First-principles data

When CdMg3S3Te [R3m] is calculated with PET-OMat-S (machine-learned potential), the energy of formation is -1.08 eV/atom. We ran r2SCAN+SOC on MnLiTl₂H₆ [No. 164] and found that its density of states within about 0.2 eV of the Fermi level is 0.155 states/eV per atom, its largest spin moment on one atom is 2.082 μB and its largest orbital moment on one atom, in size is 0.019 μB. We ran PET-OMat-S (machine-learned potential) on Al₂CoPt₂MnTi₂ [No. 115] and found that its bulk modulus is 178 GPa. When V₃GeN [No. 63] (+2.4% equibiaxial strain in (001)) is calculated with r2SCAN, the longest distance from V to its first shell of neighbours is 2.039 Å and the strain normal to the (001) plane is -1.948 %.